At the DFT (PBEsol) level, W_Zr in hexagonal Laves phase Os₂Zr (1/12 substitution) shows a substitution energy of 2.2 eV.

According to DFT (PBE), Tl₃AsSe₂S [Cm, #8] has a volume of 31 Å³ per atom.

According to DFT (PBEsol), the (100) face of HfTiGa₂As₂ (hafnium titanium gallium arsenide) [C2, #5] (6.7 Å thick layer) has a ⟨dNN⟩ of 2.642 angstrom, a film thickness (nucleus to nucleus) of 4.995 angstrom and a shortest nearest-neighbor distance of 2.576 angstrom.

According to DFT (PBE), the (100) face of SnSi₂Ge₃ [I4̄m2, #119] (H-terminated 8.1 Å slab) has an ionization energy of 4.4 eV.

At the DFT (LDA) level, neutral Va_In (site 1 of 4) in In₄GaAs₅ (indium gallium arsenide) [Cm, #8] (simulation box of 30 atoms) shows a computed ε(lowest unoccupied) − ε(highest occupied) of 0.000 eV.

At the DFT (PBEsol) level, the (100) face of CoNiSi₄ (cobalt nickel silicide) [C2/m, #12] (12.3 Å thick layer) shows a surface energy γ of 1.5 J/m2.

At the DFT (r2SCAN) level, intermetallic TaNb₃ [Fm3̄m, #225] shows an electronic density of states near the Fermi level (within about 0.4 eV) of 1.293 states/eV per atom.

According to DFT (PBE), a (001)-oriented slab of titanium (Ti) (t ≈ 12 Å, outermost Ti atoms replaced with Sb) has an electronic density of states near the Fermi level (within about 0.2 eV) of 1.047 states/eV per atom.

According to DFT (r2SCAN), the (010) face of monoclinic niobium(IV) telluride (5.5 Å thick layer) has an electronic density of states near the Fermi level (within about 0.4 eV) of 0.549 states/eV per atom.

At the DFT (PBE) level, a freestanding sheet of hafnium(IV) selenide (HfSe₂) (+1% in-plane biaxial strain) shows a computed widest DOS gap near the Fermi level EF of 0.669 eV and a computed ε(lowest unoccupied) − ε(highest occupied) of 0.669 eV.

At the DFT (PBE) level, phenacite-type trigermanium tetranitride (remark: doubtful: it includes the strain energy of another functional's geometry) shows an E_form of 0.0 eV per atom. Measurements on Ge3N4 (phase not stated) find a formation enthalpy of -0.0917 eV/atom (298 K).

At the DFT (LDA) level, the (010) surface of alpha-TiO [C2/m] (4.1 Å film) shows a vacuum work function of 3.0 eV. Measurements on TiO (phase not stated) find a work function of 4.7 eV (photoemission spectroscopy).